DFT results

optB88-vdW//rev-vdW-DF2 gives the reaction AlI₂(a) → AlI(a) + I(a) on Al-terminated γ-TiAl(110) (remark: this method puts whole depositions too far uphill) a reaction energy (each species adsorbed separately) of 0.16 eV.
rev-vdW-DF2 on r²SCAN+rVV10 geometries predicts that the reaction Si-N + H2 → Si-H + H-N of one molecule with one Si-N bond in Si₂₈B₂₄N₅₄C₈H₁₀ model of amorphous SiBCN with 8 at.% hydrogen (for a single typical 1.77 Å bond, target Si 4-fold coordinated by N, leaving N attached to 1 B and 2 Si at 110° and 130° to the bond) (remark: the same calculation in r2SCAN+rVV10 missed its lab check on reaction energies; the glass is a bond-switching model; other bonds change too; this glass's gap and easiest reactions may be those of defects; the attacked bond doesn't fully break) has a reaction energy (from the free gas and the empty glass, negative if favourable) of 1.04 eV.
optB88-vdW//rev-vdW-DF2 gives the reaction CCN* → C2* + N* on Al/Sc-terminated Al3Sc(111) (remark: not checked against measurements; the surface itself rearranges) a reaction energy (each species adsorbed separately) of -0.60 eV.
r²SCAN+rVV10 predicts that the reaction O-H* + MoO2Cl2 → O-MoO2Cl* + HCl at a full inhibitor layer of butylphosphonic acid (bound by BuPO3H2 + OH* → PC4H10O3* + H2O; 0.7 per nm²) on methyl-terminated amorphous SiO₂ with residual OH (2.8 Si-CH₃ and 1.4 OH per nm²), a model of SiOCH (1.45 nm² of surface per supercell) (remark: not checked against measurements; one patch of a glass that a learned potential made; the separated products may be too high; the slab may have a lower form) has a reaction energy (from the separated reactants to the separated products) of 0.51 eV.
optB88-vdW//rev-vdW-DF2 predicts that the elementary step CH₃C(CH)N* + O* → CH₃C(C)N* + OH* on Co(0001) (remark: not checked against measurements) has a reaction energy (each species adsorbed separately) of 0.39 eV.
ωB97M-V//r²SCAN+rVV10 gives the reaction [C4H12NSi]* + Mo(cht)(CO)3 → [C4H12NSi]Mo(cht)(CO)2* + CO (Mo(cht)(CO)3 = tricarbonyl(cycloheptatriene)molybdenum) at a full inhibitor layer of bis(dimethylamino)dimethylsilane (bound by SiMe2(NMe2)2 + H* → SiC4H12N* + C2H7N; 1.8 per nm²) on amorphous Al₂O₃ with 7.2 OH/nm² (1.11 nm² of surface per supercell) (remark: not checked against measurements; one patch of a glass that a learned potential made; the slab has a lower form) a reaction energy (from the separated reactants to the adsorbed products) of 0.44 eV and a reaction energy (from the separated reactants to the separated products) of 0.64 eV.
optB88-vdW//rev-vdW-DF2 predicts that SiFI₂(ads) → SiFI(ads) + I(ads) on Si-terminated IrSi(011) (axes b < a < c) (remark: not checked against measurements) has a reaction energy (each species adsorbed separately) of -0.66 eV.
rev-vdW-DF2 predicts that the reaction Rh(EtCp)(chd)* + O* → Rh(chd)* + cyclo[C(CH2CH3)(O)CHCHCHCH]* on Rh(111) (chd: 1,3-cyclohexadiene) (remark: this method puts whole depositions too far uphill) has a reaction energy (each species adsorbed separately) of -1.04 eV.
RPBE//rev-vdW-DF2 predicts that the elementary step RuH(PF₂)(PF₃)* + * → RuH(PF₂)* + PF₃* on Ru(0001) (remark: this method puts whole depositions too far uphill) has a reaction energy (each species adsorbed separately) of -0.08 eV.
r²SCAN+rVV10 gives the reaction [C4H9S]* + HfCl4 → Cl* + [C4H9S]HfCl3 at a full inhibitor layer of butanethiol (bound by BuSH + OH* → C4H9S* + H2O; 4.1 per nm²), less one molecule per cell, on amorphous MoO₃ with 4.1 OH/nm² (model of the native oxide on Mo) (1.46 nm² of surface per supercell) (remark: not checked against measurements; one patch of a glass that a learned potential made) a reaction energy (from the separated reactants to the separated products) of 0.71 eV.
optB88-vdW//rev-vdW-DF2 predicts that the elementary step CHCHO* + * → HCO* + CH* on Cu(111) (remark: not checked against measurements) has a reaction energy (each species adsorbed separately) of 1.79 eV.
r²SCAN+rVV10 gives the reaction MoCl5 → MoCl4* + Cl* at a full inhibitor layer of pyrrole (bound by pyrrole → C4H4N* + ½ H2; 4.7 per nm²), less one molecule per cell, on clean W(110) (1.48 nm² of surface per supercell) (remark: not checked against measurements) a reaction energy (from the separated reactants to the adsorbed products) of -2.51 eV.
r²SCAN+rVV10 gives the reaction Ru(tmm)(CO)3 → Ru(tmm)(CO)3* (between the inhibitors; Ru(tmm)(CO)3 = tricarbonyl(trimethylenemethane)ruthenium) at a full inhibitor layer of bis(dimethylamino)dimethylsilane (bound by SiMe2(NMe2)2 → SiC6H17N2* + ½ H2; 2.0 per nm²) on clean Mo(110) (1.54 nm² of surface per supercell) (remark: not checked against measurements; the inhibitors move aside, over an unknown barrier) a reaction energy (from the separated reactants to the adsorbed products) of -3.89 eV.
HSE06-D3(BJ)//r²SCAN+rVV10 predicts that the reaction Cl* + H* → HCl(g) (recombinative desorption) at neighbouring atoms of two dimers in one row (Si-Cl and Si-H) on otherwise clean Si(001)-2×1 in which one Ge atom sits in the nearest like top site that has no bond to the site (slab model with a 2.36 nm² lateral cell) (remark: not checked against measurements) has a reaction energy (to the separated products) of 2.52 eV.
optB88-vdW//rev-vdW-DF2 predicts that scission of surface-bound Ti(CH₃)(NH)Cl₃ into surface-bound Ti(CH₃)Cl₃ and NH on the N/Ti termination of TiN(100) (remark: this method puts whole depositions too far uphill) has a reaction energy (each species adsorbed separately) of 0.46 eV.
optB88-vdW//rev-vdW-DF2 gives the reaction Co(PF2)(PF3)* → Co(PF3)* + PF2* on Al/Co-terminated CoAl(110) (remark: this method puts whole depositions too far uphill) a reaction energy (each species adsorbed separately) of 0.06 eV.